Task: estimate the r2SCAN+rVV10 result for the 180° domain wall on (100) in tetragonal PbTi0.750Zr0.250O3 (one random arrangement of 180 sites).
Answer: mean Pb bond length inside a domain 2.734 Å, mean Ti bond length inside a domain 1.979 Å, mean Zr bond length inside a domain 2.104 Å, d_mean(Pb) at the domain wall 2.836 Å, d_mean(Ti) at the domain wall 1.981 Å and d_mean(Zr) at the domain wall 2.099 Å